Q: What does DFT-PBEsol give for Li incorporated on the Ag sublattice (site 13 of 17) in Cu3Ag17 (P1, no. 1) (1/34 substitution)?
A: The ΔE_sub is -0.55 eV.

Task: estimate the DD-r²SCANH result for Er incorporated on the La sublattice in 3R-CuLaO2 (1/13 substitution).
Answer: total magnetization of the cell 3 μ_B and maximum site-projected spin moment 2.981 μ_B

Task: estimate the DFT-HSE06 result for AlCdSbSe (R3m, no. 160).
Answer: lattice parameter a 4.352 angstrom and lattice parameter c 21.24 angstrom

Task: estimate the DFT-PBEsol result for NiCoFe3(11-20) surface (R3m, no. 160) (t_film = 4.9 Å) (remark: not the ground state).
Answer: magnetic moment 2.11 μB/atom

Q: What does DFT-HSE06 give for Au3Zr(100) surface (Pmmn, no. 59) (t_film = 12.0 Å)?
A: The theoretical E_gap is 0.00 eV.

Task: estimate the DD-r²SCANH result for Mo incorporated on the Ca sublattice in Ga4CaO7 (C2/c, no. 15) (1/4 substitution) (remark: doubtful).
Answer: theoretical widest band gap in the vicinity of the Fermi level 2.679 eV

Task: estimate the PBEsol+D3(BJ) result for the (100) surface of SrBe2N2 (I4/mcm) (11.2 Å film).
Answer: electron affinity χ 3.09 eV

Task: estimate the DFT-r2SCAN result for MoCr4V4 (Cm, no. 8).
Answer: cell volume per atom 12.6 Å^3/atom